DFT results

## gaseous Se(tBu)2⁻, doublet, in loosely held pieces, anion of: bis(tert-butyl)selenium
ωB97X-D3(BJ) results
remark: the ion is at best metastable
Hirshfeld partial charge on selenium: -0.52 e
Hirshfeld atomic spin population of selenium: 0.01

## gaseous SeMe(OtBu)⁺, doublet, cation of: (tert-butoxo)(methyl)selenium
ωB97X-D3(BJ) results
Hirshfeld partial charge on selenium: 0.56 e
methyl ligand Hirshfeld charge q(Me): 0.20 e
Hirshfeld charge q(OtBu): 0.24 e
Hirshfeld atomic spin population of selenium: 0.68
CH3 spin population (Hirshfeld): 0.06
spin population on t-BuO (Hirshfeld): 0.27